- Ga2AlAs2Sb in P3m1: GAM second-order elastic constant C44 28.36 GPa, Poisson's ratio (Hill) 0.218, empirical-model Hv 5.016 GPa, longitudinal wave velocity of the polycrystalline aggregate 4.514 km/s, aggregate shear-wave velocity V_S 2.710 km/s, Debye temperature (elastic) 298.2 K
- Sc2MnAgC in P4/mmm: LDA (remark: not the ground state; doubtful) second-order elastic constant C44 53.07 GPa, Poisson's ratio (Hill) 0.285, longitudinal wave velocity of the polycrystalline aggregate 6.406 km/s, aggregate shear-wave velocity V_S 3.515 km/s, Debye temperature (elastic) 477.1 K
- hexagonal MnP2W in P63/mmc: SevenNet-0 (machine-learned potential) second-order elastic constant C44 107.1 GPa, Poisson's ratio (Hill) 0.408, longitudinal wave velocity of the polycrystalline aggregate 4.841 km/s, aggregate shear-wave velocity V_S 1.906 km/s, Debye temperature (elastic) 273.5 K
- BaCuGe2 in R-3m: MACE-MPA-0 (machine-learned potential) second-order elastic constant C44 28.37 GPa, Poisson's ratio (Hill) 0.324, longitudinal wave velocity of the polycrystalline aggregate 3.537 km/s, aggregate shear-wave velocity V_S 1.806 km/s, Debye temperature (elastic) 210.0 K
- tetragonal Cu2GeSb2SiTi2 in P-4m2, fixed Zr2Cu2GeSiSb2 cell: PET-OMat-S (machine-learned potential) second-order elastic constant C44 28.80 GPa, Poisson's ratio (Hill) 0.313, longitudinal wave velocity of the polycrystalline aggregate 3.982 km/s, aggregate shear-wave velocity V_S 2.076 km/s, Debye temperature (elastic) 261.0 K
- Na2PdCl6 in R-3: PET-MAD-S 1.6+D3(BJ) (machine-learned potential) second-order elastic constant C44 10.41 GPa, Poisson's ratio (Hill) 0.270
- Co3Cu2 in R-3m: MACE-MPA-0 (machine-learned potential) second-order elastic constant C44 59.32 GPa, Poisson's ratio (Hill) 0.307, longitudinal wave velocity of the polycrystalline aggregate 5.393 km/s, aggregate shear-wave velocity V_S 2.848 km/s, Debye temperature (elastic) 422.9 K
- trigonal AgAl4Ni in P3m1: PET-OMat-S (machine-learned potential) second-order elastic constant C44 41.58 GPa, Poisson's ratio (Hill) 0.335, longitudinal wave velocity of the polycrystalline aggregate 5.430 km/s, aggregate shear-wave velocity V_S 2.704 km/s, Debye temperature (elastic) 364.2 K
- tetragonal GeIr4Sc2Sn in P4/nmm: PBEsol second-order elastic constant C44 94.60 GPa, Poisson's ratio (Hill) 0.312, longitudinal wave velocity of the polycrystalline aggregate 4.861 km/s, aggregate shear-wave velocity V_S 2.541 km/s, Debye temperature (elastic) 338.8 K
- hexagonal Co6FeGe in P-6m2: PET-OMat-S (machine-learned potential) second-order elastic constant C44 71.56 GPa, Poisson's ratio (Hill) 0.212, longitudinal wave velocity of the polycrystalline aggregate 5.080 km/s, aggregate shear-wave velocity V_S 3.071 km/s, Debye temperature (elastic) 454.2 K
- RhSn2 in Fm-3m: vdW-DF3-opt2 second-order elastic constant C44 28.38 GPa, Poisson's ratio (Hill) 0.368, longitudinal wave velocity of the polycrystalline aggregate 4.085 km/s, aggregate shear-wave velocity V_S 1.865 km/s, Debye temperature (elastic) 225.3 K
- trigonal Hg5MgSe2Te4 in P3m1: PET-OMat-S (machine-learned potential) second-order elastic constant C44 11.10 GPa, Poisson's ratio (Hill) 0.335, longitudinal wave velocity of the polycrystalline aggregate 2.772 km/s, aggregate shear-wave velocity V_S 1.380 km/s, Debye temperature (elastic) 141.6 K
- rhombohedral BaCa2Cu2In2 in R-3m: MACE-MPA-0 (machine-learned potential) (remark: doubtful: it relaxed to a cell whose proportions differ from the given one's by over 8%) second-order elastic constant C44 19.13 GPa, Poisson's ratio (Hill) 0.275, longitudinal wave velocity of the polycrystalline aggregate 3.406 km/s, aggregate shear-wave velocity V_S 1.897 km/s, Debye temperature (elastic) 204.2 K
- tetragonal HfNiRuZr in P4mm: SevenNet-l3i5 (machine-learned potential) second-order elastic constant C44 28.12 GPa, Poisson's ratio (Hill) 0.415, longitudinal wave velocity of the polycrystalline aggregate 4.513 km/s, aggregate shear-wave velocity V_S 1.723 km/s, Debye temperature (elastic) 225.7 K
- hexagonal MgPdPrPt in P63mc: PET-OMat-S (machine-learned potential) second-order elastic constant C44 36.06 GPa, Poisson's ratio (Hill) 0.329, longitudinal wave velocity of the polycrystalline aggregate 3.803 km/s, aggregate shear-wave velocity V_S 1.922 km/s, Debye temperature (elastic) 231.4 K
- tetragonal CCuMnSc2 in P4/mmm: r2SCAN (remark: not the ground state; doubtful) second-order elastic constant C44 60.62 GPa, local orbital moment on the most magnetic species 0.011 μ_B, Poisson's ratio (Hill) 0.217, longitudinal wave velocity of the polycrystalline aggregate 6.606 km/s, aggregate shear-wave velocity V_S 3.971 km/s, Debye temperature (elastic) 522.0 K
- BaRhWO6 in P312: MACE-MPA-0 (machine-learned potential) second-order elastic constant C44 25.99 GPa, Poisson's ratio (Hill) 0.326, longitudinal wave velocity of the polycrystalline aggregate 4.334 km/s, aggregate shear-wave velocity V_S 2.204 km/s, Debye temperature (elastic) 292.2 K
- tetragonal Bi2CuU in P4/nmm: SevenNet-0 (machine-learned potential) (remark: not the ground state) second-order elastic constant C44 16.34 GPa, Poisson's ratio (Hill) 0.401, longitudinal wave velocity of the polycrystalline aggregate 2.637 km/s, aggregate shear-wave velocity V_S 1.071 km/s, Debye temperature (elastic) 124.8 K
- InGa3P3Sb in P3m1, on the lattice of InGa3As3Sb: PET-OMAD-S (machine-learned potential) second-order elastic constant C44 28.17 GPa, Poisson's ratio (Hill) 0.205, longitudinal wave velocity of the polycrystalline aggregate 4.427 km/s, aggregate shear-wave velocity V_S 2.697 km/s, Debye temperature (elastic) 301.2 K
- rhombohedral Al5Ga2P7 in R3m: PET-OMat-S (machine-learned potential) second-order elastic constant C44 42.91 GPa, Poisson's ratio (Hill) 0.249, empirical-model Hv 7.292 GPa, longitudinal wave velocity of the polycrystalline aggregate 7.196 km/s, aggregate shear-wave velocity V_S 4.160 km/s, Debye temperature (elastic) 499.3 K
- rhombohedral INaO2Sr2 in R-3m: SevenNet-l3i5 (machine-learned potential) second-order elastic constant C44 5.01 GPa, Poisson's ratio (Hill) 0.354
- trigonal In2SeTe in P3m1: rev-vdW-DF2 second-order elastic constant C44 10.42 GPa, Poisson's ratio (Hill) 0.265
- BaV2SnO6 in P4/mmm: SevenNet-0 (machine-learned potential) second-order elastic constant C44 63.32 GPa, Poisson's ratio (Hill) 0.325, longitudinal wave velocity of the polycrystalline aggregate 6.209 km/s, aggregate shear-wave velocity V_S 3.161 km/s, Debye temperature (elastic) 455.2 K
- HfMnC in P-62m: PET-OMat-S (machine-learned potential) second-order elastic constant C44 178.4 GPa, Poisson's ratio (Hill) 0.235, longitudinal wave velocity of the polycrystalline aggregate 6.221 km/s, aggregate shear-wave velocity V_S 3.662 km/s, Debye temperature (elastic) 539.3 K